According to DFT-r2SCAN, the (10-10) surface plane of hexagonal ScCuIn [P-62m, #189] (6.3 Å slab) has an electron work function of 3.8 eV.
At the PET-OMAD-S (machine-learned potential) level, a neutral Ti vacancy defect (Vac_{Ti}) (site 2 of 3) in rhombohedral Ti7MoC4 [R3m, #160] (pure-element reservoirs, 24-atom supercell) shows a ΔEf of 4.7 eV.
At the MACE-MPA-0 (machine-learned potential) level, Hf2V2SiGe [Cmcm] shows a GH of 65.74 GPa, an aggregate Young's modulus Y (VRH) of 171.4 GPa, a max. Γ phonon freq. (computed cell) of 347.2 1/cm, an alloy formation enthalpy from the I4/mmm parent compounds HfVGe and HfVSi of 1.835 meV atom⁻¹, a ν_VRH of 0.304 and a longitudinal wave speed cL in a polycrystal of 4.950 km/s.
At the DFT-PBEsol level, a neutral Se vacancy (site 5 of 7) in Zn8SSe7 [P3m1] (48-atom cell, from the pure elements) shows a ΔEf of 3.6 eV.